r²SCAN run on Ag-for-Al substitution at the (211) twin boundary in θ-CuAl₂, 1.36 solutes per nm² of boundary (remark: not checked against measurements; may include another fault beside the boundary) finished: E_seg at the most stable site vs. the same site type in bulk CuAl₂ (negative if bound) = -0.38 eV